Calculated properties

Formula  System  Functional  Remark  Result
methylated a-SiO2 (SiOCH model) with 2.8 Si-CH3 and 1.4 OH per nm²  tetrakis(dimethylamido)hafnium adsorbed on a full inhibitor layer of butylphosphonic acid (bound by BuPO3H2 + OH* → PC4H10O3* + H2O; 0.7 per nm²), A = 1.45 nm², P = 10 Pa  transition-state theory on ωB97M-V//r²SCAN+rVV10  not checked against measurements; one patch of a glass that a learned potential made; the slab may have a lower form; with estimated vibrations  lg θeq for molecular adsorption at 250 °C, with no reactions considered -7.6
amorphous Si3N4 surface with 4.3 NH2 nm⁻² and 4.3 NH nm⁻²  MoO2Cl2 adsorbed on a full inhibitor layer of phenol (bound by phenol → C6H5O* + H*; 1.7 per nm²), A = 1.16 nm², P = 10 Pa  transition-state theory on r²SCAN+rVV10  not checked against measurements; one patch of a glass that a learned potential made; the slab has a lower form; with estimated vibrations  lg θeq for molecular adsorption at 400 °C, with no reactions considered -3.1